First-principles data

According to r2SCAN+rVV10, Ag$_6$InCl$_{12}$ (R-3) has a N(E$_F$) of 0.30 per eV per atom.